Formula  Symmetry  System  Functional  Remark  Result
TiTa₄Mo  No. 216  -  DFT-PBEsol  without LO-TO splitting  maximum zone-center phonon frequency (no LO-TO splitting) 287 cm⁻¹
Nb₈Ti  No. 139  -3.6% (100) biaxial strain  DFT-PBEsol  -  V/N 16.8 A^3/atom
KNaTlPO₄  No. 82  -  DFT-r2SCAN  -  V/N 15.9 A^3/atom
PdAu3Ga6  P3m1  at 16 GPa  DFT (LDA)  -  electronic DOS in a window of about ±0.2 eV centered on the Fermi energy 0.270 states/eV per atom